When a neutral Nb-on-Ta antisite in CoRu5NbTa in P4/mmm (32 atoms per supercell, pure elements as reference) is calculated with LDA (remark: doubtful: it includes the strain energy of another functional's geometry), the defect formation energy is 0.27 eV.
We ran HSE06 on a neutral H interstitial defect in O3-TiNaS2 (28 atoms per supercell, pure elements as reference) (remark: doubtful: it includes the strain energy of another functional's geometry) and found that its defect formation energy is 0.70 eV.
When a neutral In interstitial in Y6RhIn2 in P-62m (27-atom cell, from the pure elements) is calculated with PET-OMat-S (machine-learned potential), the defect formation energy is 0.74 eV.
We ran PET-OMat-S (machine-learned potential) on a neutral H interstitial defect in AuPt2La2 in P4/mbm (30 atoms per supercell, pure elements as reference) and found that its defect formation energy is -0.17 eV.
When a neutral Sn-on-In antisite (site 1 of 4) in In9Sn2Bi in P4/mmm (24-atom cell, from the pure elements) is calculated with r2SCAN+SOC (remark: doubtful: it includes the strain energy of another functional's geometry), the defect formation energy is 0.26 eV.
When a neutral Li interstitial defect in WRaF6 in R-3m (24 atoms per supercell, pure elements as reference) is calculated with PBEsol (remark: doubtful: it relaxed to a cell whose proportions differ from the given one's by over 8%), the defect formation energy is -0.27 eV.
We ran PBEsol on a neutral V vacancy in Ti3VC2N2 in P4/mmm (32-atom cell, from the pure elements) and found that its defect formation energy is 5.05 eV.
When a neutral Pt vacancy in Ni3PtCo2 in C2/m (36 atoms per supercell, pure elements as reference) is calculated with optPBE-vdW (remark: doubtful: it includes the strain energy of another functional's geometry), the defect formation energy is 1.28 eV.
When a neutral Sn vacancy in Sn2BaO3 in Pnna (24 atoms per supercell, pure elements as reference) is calculated with TM (remark: doubtful: it includes the strain energy of another functional's geometry), the defect formation energy is 3.05 eV.
When a neutral Ni-on-Ga antisite (4-fold site) in SrPtNiGa2 in P4/nmm (30-atom cell, from the pure elements) is calculated with r2SCAN+rVV10, the defect formation energy is 1.42 eV.
When a neutral Al vacancy (4-fold site) in Al3MgBa2Ge4 in P-4m2 (30 atoms per supercell, pure elements as reference) is calculated with SCAN (remark: doubtful: it includes the strain energy of another functional's geometry), the defect formation energy is -0.40 eV.
We ran vdW-DF3-opt2 on a neutral In vacancy (site 3 of 8) in In8P4As3Sb in Cm (32 atoms per supercell, pure elements as reference) (remark: doubtful: it includes the strain energy of another functional's geometry) and found that its defect formation energy is 3.39 eV.
We ran PBEsol on a neutral Ir vacancy in NiIrGe2Si2 in R-3m (24 atoms per supercell, pure elements as reference) and found that its defect formation energy is 1.75 eV.
When a neutral Ga-on-vanadium antisite (site 1 of 4) in GaV8C4 in P-1 (26 atoms per supercell, pure elements as reference) is calculated with LDA (remark: doubtful: it includes the strain energy of another functional's geometry), the defect formation energy is 2.46 eV.
We ran SevenNet-l3i5 (machine-learned potential) on a neutral O interstitial defect in AlSc5N6 in Pmmm (48 atoms per supercell, pure elements as reference) and found that its defect formation energy is 0.24 eV.
We ran LDA on a neutral Pd vacancy in PdTl2Br4 in P4/mmm (28 atoms per supercell, pure elements as reference) (remark: doubtful: it includes the strain energy of another functional's geometry) and found that its defect formation energy is 2.28 eV.